DFT results

r2SCAN, of the electrons alone run on RbBiS2 (space group R-3m, rhombohedral) finished: optical index n = 2.616
r2SCAN, of the electrons alone, at long wavelengths run on Dy3AgGeS7 (space group P63, hexagonal) finished: optical index n = 2.672, birefringence magnitude = 0.005
r2SCAN, of the electrons alone, at long wavelengths run on Na2SnO3 (disodium tin trioxide) (space group C2/m, monoclinic) finished: optical index n = 1.792, birefringence magnitude = 0.139
PBEsol, of the electrons alone, at long wavelengths run on PON (phosphoryl nitride) (space group Pnma, orthorhombic) finished: optical index n = 1.685, birefringence magnitude = 0.270
r2SCAN, of the electrons alone, at long wavelengths run on KNa2B3O6 (space group Cc) finished: optical index n = 1.533, birefringence magnitude = 0.104
r2SCAN, of the electrons alone run on LiSnP (space group R3m, rhombohedral) finished: optical index n = 3.054, birefringence magnitude = 0.617
r2SCAN, of the electrons alone, at long wavelengths run on La2NSeF (space group I-4m2, tetragonal) finished: optical index n = 2.515, birefringence magnitude = 0.071
r2SCAN, of the electrons alone run on NaNbS2 (space group P63/mmc) finished: optical index n = 3.264
r2SCAN, of the electrons alone, at long wavelengths run on TlTiSbO6 (space group P312, trigonal) finished: optical index n = 2.340, birefringence magnitude = 0.143
r2SCAN, of the electrons alone, at long wavelengths run on CaPa2N4 (space group P2/m, monoclinic) finished: optical index n = 2.521, birefringence magnitude = 0.648
r2SCAN, of the electrons alone run on GaSbO3 (space group Pc, monoclinic) finished: optical index n = 2.068, birefringence magnitude = 0.172
r2SCAN, of the electrons alone, at long wavelengths run on Cs9Mo6Re5O40 (space group P1, triclinic) finished: optical index n = 1.650, birefringence magnitude = 0.061
r2SCAN, of the electrons alone, at long wavelengths run on K2CrO4 (dipotassium chromate) (space group Pnma, orthorhombic) finished: optical index n = 1.642, birefringence magnitude = 0.018 [measured: refractive index = 1.722 (tarapacaite, α, orthorhombic, single crystal, at 589 nm)]
HSE06, of the electrons alone, at long wavelengths run on Na2TiO3 (space group C2/m) finished: optical index n = 1.848, birefringence magnitude = 0.299
r2SCAN, of the electrons alone, at long wavelengths run on TiSnO4 (space group Cmmm) finished: optical index n = 2.303, birefringence magnitude = 0.153
r2SCAN, of the electrons alone, at long wavelengths run on BaZrN2 (space group P4/nmm, tetragonal) finished: optical index n = 2.603, birefringence magnitude = 0.046
r2SCAN, of the electrons alone, at long wavelengths run on ScCl3 (scandium trichloride) (space group P63/mcm, hexagonal) finished: optical index n = 1.700, birefringence magnitude = 0.240
r2SCAN, of the electrons alone, at long wavelengths run on Sc2WO6 (space group P321) finished: optical index n = 2.212, birefringence magnitude = 0.086
r2SCAN, of the electrons alone, at long wavelengths run on BaNdO(BO3) (space group Pm, monoclinic) finished: optical index n = 1.870, birefringence magnitude = 0.038
r2SCAN, of the electrons alone, at long wavelengths run on SnOsS (space group Pmn21) finished: optical index n = 4.230, birefringence magnitude = 0.302
r2SCAN, of the electrons alone, at long wavelengths run on WO3 (space group P4/nmm) finished: optical index n = 2.413, birefringence magnitude = 0.514 [measured: WO3 (P21/c): refractive index = 2.5 (single crystal, 298 K, mean of principal indices, modified Chaulnes method), size of the birefringence = 0.42 (single crystal, 298 K, maximum birefringence, modified Chaulnes method)]
r2SCAN, of the electrons alone, at long wavelengths run on ThPoO4 (space group P4/mmm) finished: optical index n = 2.456, birefringence magnitude = 0.047
r2SCAN, of the electrons alone, at long wavelengths run on Tb3AuSnS7 (space group P63, hexagonal) finished: optical index n = 2.732, birefringence magnitude = 0.029
r2SCAN, of the electrons alone, at long wavelengths run on ZrV2O6Cl2 (space group P-3m1, trigonal) finished: optical index n = 1.969, birefringence magnitude = 0.044
r2SCAN, of the electrons alone, at long wavelengths run on CsKLiGaF6 (space group F-43m, cubic) finished: optical index n = 1.491, birefringence magnitude = 0.000
r2SCAN, of the electrons alone, at long wavelengths run on Na2Be2O3 (space group C2/m, monoclinic) finished: optical index n = 1.623, birefringence magnitude = 0.039
r2SCAN, of the electrons alone, at long wavelengths run on Li2ZnF4 (space group C2/m, monoclinic) finished: optical index n = 1.412, birefringence magnitude = 0.050
r2SCAN, of the electrons alone, at long wavelengths run on CsNbMoO6 (space group Ima2, orthorhombic) finished: optical index n = 2.171, birefringence magnitude = 0.111
r2SCAN, of the electrons alone, at long wavelengths run on In2TiO5 (indium titanate) (space group Pnma, orthorhombic) finished: optical index n = 2.231, birefringence magnitude = 0.127
r2SCAN, of the electrons alone, at long wavelengths run on LiBiSe2 (space group P3m1, trigonal) finished: optical index n = 2.985, birefringence magnitude = 0.855
r2SCAN, of the electrons alone, at long wavelengths run on CoAlV2O8 (space group Cm, monoclinic) finished: optical index n = 2.593, birefringence magnitude = 0.371
r2SCAN, of the electrons alone, at long wavelengths run on PbO (space group P4/nmm) finished: optical index n = 2.358, birefringence magnitude = 0.084 [measured: refractive index = 2.61 (litharge), size of the birefringence = 0.13 (litharge, at 671 nm, ordinary minus extraordinary index, Li light)]